First-principles data

SiO₂ (amorphous, 4.1 surface OH per nm²), surface O atom (bonded to Si, and to Hf of the adsorbate; level with the adsorbate-free surface's top heavy atom) beside the adsorbed product of the step (O)2HfCl2* + H2O → (O)2HfCl(OH)* + HCl (earlier: HfCl4 binds at O-H and loses Cl as HCl, then the grafted group loses Cl as HCl to another O-H), coverage 0.69 per nm²
functional: PBEsol ΔSCF on r2SCAN+rVV10 geometries
remark: its lab check passed, but had no case like this; one small patch, and a learned potential made the glass; the surface is metastable, as it has a lower form; the product may have lower forms
O 1s core-level binding energy (CLBE, from the surface's pre-adsorption vacuum level, aligned to one measured peak): 537.40 eV
O 1s relative binding energy (substrate line set to zero): -0.76 eV